a single gas-phase pair of neutral Ti and Cr atoms (lowest electronic state found, relative to the separate atoms) was studied in scalar-relativistic MP2 (remark: not checked against measurements; far from CCSD(T), as second order isn't enough), where its interaction energy (1.1 Å apart) equals 24.62 eV, its interaction energy (1.2 Å apart) equals 9.561 eV, its interaction energy (1.3 Å apart) equals 0.186 eV and its interaction energy (1.8 Å apart) equals -5.866 eV.

Within LAK, Ti₅Al₂C₃ MAX phase (r2SCAN structure) is found to have a product ρλ of resistivity and mean free path (constant mean free path, along a) of 13.7 ×10⁻¹⁶ Ω m², a product ρλ of resistivity and mean free path (constant mean free path, along c) of 73.3 ×10⁻¹⁶ Ω m² and a product ρλ of resistivity and mean free path (constant mean free path, from the conductivity's mean over directions) of 18.8 ×10⁻¹⁶ Ω m².

Within r2SCAN+rVV10, a pseudomorphic Au overlayer on Pd(100) (2 monolayers) (remark: the slab's magnetism may be an artefact) is found to have a work function of 5.32 eV, a shortest distance from the first layer to substrate Pd of 2.84 Å, a Bader charge per atom of the first layer of -0.01 e, a magnitude of the top layer's Hirshfeld spin moment per atom of 0.00 μB and a top layer's d-band centre relative to the Fermi level of -3.58 eV.

Within r2SCAN ΔSCF on r2SCAN+rVV10 geometries, a C atom (in C5HF6O2; bonded to H and 2 C) of reacted hexafluoroacetylacetone (enol) (split into C5HF6O2 (on Ga) and H (on O)) on amorphous InGaZnO4 with 6.9 OH per nm² (coverage 0.86 per nm²) (remark: its lab check passed, but had no case like this; one small patch, and a learned potential made the glass; the surface is metastable, as it has a lower form; other products may be lower; less sure, as electrons probably drifted into a level that the hole pulls down) is found to have a core-level C 1s binding energy (from the vacuum level of the adsorbate-free surface, calibrated to one measured line) of 290.12 eV.